Simulation summary

r2SCAN run on Ca₂Ni₃IrSi₄ in P4̄m2 finished: reflectance at 450 nm = 45 %, reflectance at 550 nm = 55 %, reflectance at 633 nm = 59 %, reflectance at 650 nm = 60 %
r2SCAN run on ScMgGe₂ in P4/mmm finished: reflectance at 450 nm = 58 %, reflectance at 550 nm = 63 %, reflectance at 633 nm = 66 %, reflectance at 650 nm = 67 %
r2SCAN run on Cu2Au3Zn2 in C2/m finished: reflectance at 450 nm = 60 %, reflectance at 550 nm = 73 %, reflectance at 633 nm = 81 %, reflectance at 650 nm = 81 %
r²SCAN+rVV10 run on CaHfSb in P4/nmm finished: reflectance at 450 nm = 38 %, reflectance at 550 nm = 30 %, reflectance at 633 nm = 44 %, reflectance at 650 nm = 46 %
r2SCAN run on CuAg2Au in I4/mmm finished: reflectance at 450 nm = 55 %, reflectance at 550 nm = 74 %, reflectance at 633 nm = 90 %, reflectance at 650 nm = 92 %
r2SCAN run on MgAg5Zn4 in P4/mmm finished: reflectance at 450 nm = 60 %, reflectance at 550 nm = 60 %, reflectance at 633 nm = 74 %, reflectance at 650 nm = 81 %
r2SCAN run on MgAl2 in I41/amd finished: reflectance at 450 nm = 88 %, reflectance at 550 nm = 87 %, reflectance at 633 nm = 85 %, reflectance at 650 nm = 84 %
r²SCAN+rVV10 run on 1T'-WTe₂ in P2₁/m finished: reflectance at 450 nm = 41 %, reflectance at 550 nm = 37 %, reflectance at 633 nm = 36 %, reflectance at 650 nm = 35 %
r2SCAN run on ScRuGa₅ in P4/mmm finished: reflectance at 450 nm = 49 %, reflectance at 550 nm = 50 %, reflectance at 633 nm = 52 %, reflectance at 650 nm = 53 %
r2SCAN run on SrPt₂In₃ in Cmcm finished: reflectance at 450 nm = 52 %, reflectance at 550 nm = 55 %, reflectance at 633 nm = 54 %, reflectance at 650 nm = 54 %
r2SCAN run on Y₄RuAg₃ in P4/mmm finished: reflectance at 450 nm = 36 %, reflectance at 550 nm = 50 %, reflectance at 633 nm = 51 %, reflectance at 650 nm = 50 %
r2SCAN run on Ti₄Nb₃In in P4/mmm finished: reflectance at 450 nm = 48 %, reflectance at 550 nm = 56 %, reflectance at 633 nm = 60 %, reflectance at 650 nm = 61 %
r2SCAN run on AlZr₄Se₈ in F4̄3m finished: reflectance at 450 nm = 38 %, reflectance at 550 nm = 34 %, reflectance at 633 nm = 26 %, reflectance at 650 nm = 25 %
r²SCAN+rVV10 run on GeTeSe in Immm finished: reflectance at 450 nm = 32 %, reflectance at 550 nm = 33 %, reflectance at 633 nm = 30 %, reflectance at 650 nm = 29 %
r2SCAN run on Cu₅Al in C2/m finished: reflectance at 450 nm = 41 %, reflectance at 550 nm = 67 %, reflectance at 633 nm = 89 %, reflectance at 650 nm = 90 %
r2SCAN run on Ca₂Pd₃Ge in R3̄m finished: reflectance at 450 nm = 51 %, reflectance at 550 nm = 62 %, reflectance at 633 nm = 65 %, reflectance at 650 nm = 64 %
r2SCAN run on Sr2Pd3CuAs4 in P-4m2 finished: reflectance at 450 nm = 22 %, reflectance at 550 nm = 49 %, reflectance at 633 nm = 60 %, reflectance at 650 nm = 62 %
r2SCAN run on FeIr₅Al₆ in Cmmm finished: reflectance at 450 nm = 40 %, reflectance at 550 nm = 43 %, reflectance at 633 nm = 45 %, reflectance at 650 nm = 45 %
r²SCAN+rVV10 run on Rb(NH₃)₂Se in C2/c finished: reflectance at 450 nm = 11 %, reflectance at 550 nm = 6 %, reflectance at 633 nm = 29 %, reflectance at 650 nm = 31 %
r2SCAN run on Heusler LiNi₂Ge finished: reflectance at 450 nm = 40 %, reflectance at 550 nm = 49 %, reflectance at 633 nm = 52 %, reflectance at 650 nm = 53 %
r2SCAN run on LaPtSn₃ in P2₁/m finished: reflectance at 450 nm = 58 %, reflectance at 550 nm = 60 %, reflectance at 633 nm = 60 %, reflectance at 650 nm = 60 %
r2SCAN run on SrMg2AuSi in I4mm finished: reflectance at 450 nm = 57 %, reflectance at 550 nm = 56 %, reflectance at 633 nm = 51 %, reflectance at 650 nm = 50 %
r2SCAN run on NbB in Pnma finished: reflectance at 450 nm = 47 %, reflectance at 550 nm = 51 %, reflectance at 633 nm = 55 %, reflectance at 650 nm = 55 %
r2SCAN run on TaNbMo in I4mm finished: reflectance at 450 nm = 56 %, reflectance at 550 nm = 55 %, reflectance at 633 nm = 58 %, reflectance at 650 nm = 58 %
r2SCAN run on Ce₂Ni₅Zn₂ in R3̄m finished: reflectance at 450 nm = 57 %, reflectance at 550 nm = 60 %, reflectance at 633 nm = 63 %, reflectance at 650 nm = 63 %
r2SCAN run on Mg₃Rh₃Si₈ in F4̄3m finished: reflectance at 450 nm = 47 %, reflectance at 550 nm = 44 %, reflectance at 633 nm = 53 %, reflectance at 650 nm = 54 %
r2SCAN run on PdAuSb in I4mm finished: reflectance at 450 nm = 58 %, reflectance at 550 nm = 58 %, reflectance at 633 nm = 57 %, reflectance at 650 nm = 58 %
r2SCAN run on BaAg₄Sb₂ in P4₂/mnm finished: reflectance at 450 nm = 49 %, reflectance at 550 nm = 50 %, reflectance at 633 nm = 52 %, reflectance at 650 nm = 52 %
r2SCAN run on Ca₃Hf₂NbN₆ in C2/m finished: reflectance at 450 nm = 32 %, reflectance at 550 nm = 24 %, reflectance at 633 nm = 17 %, reflectance at 650 nm = 16 %
r2SCAN run on AgAu₄ in Immm finished: reflectance at 450 nm = 42 %, reflectance at 550 nm = 66 %, reflectance at 633 nm = 93 %, reflectance at 650 nm = 93 %
r2SCAN run on La₂ScZrO in P4/mmm finished: reflectance at 450 nm = 58 %, reflectance at 550 nm = 56 %, reflectance at 633 nm = 61 %, reflectance at 650 nm = 62 %
r2SCAN run on Ca6GaAl in I4/mmm finished: reflectance at 450 nm = 43 %, reflectance at 550 nm = 65 %, reflectance at 633 nm = 73 %, reflectance at 650 nm = 74 %